First-principles data

trigonal SnTiS3Se (space group #156) | DFT (LDA) | second-order elastic constant C44: 13.10 GPa
monoclinic ordered Ta1.5Nb0.5O5 (space group #6), -1.2% biaxial strain in the (001) plane | DFT-PBEsol | direction-averaged hole mass mh (harmonic mean): 1.955 mₑ | elastic strain energy: 3.989 meV atom⁻¹ | half-trace of the in-plane stress tensor (compression negative): -3.302 GPa
rhombohedral ordered Sc0.5Al0.5N (space group #160), -0.75% biaxial strain in the (10-10) plane | PET-OMat-S (machine-learned potential) | volume: 13 Å3/atom
tetragonal Pt2FeMn (space group #123) | DFT-r2SCAN | mean density of states in a window of roughly ±0.4 eV centred on EF: 0.539 states/eV per atom | highest spin moment of any atom: 3.826 Bohr magnetons